{"formula": "TeS2", "sg": "C2", "xc": "rVV10", "incompressibility [GPa]": 23}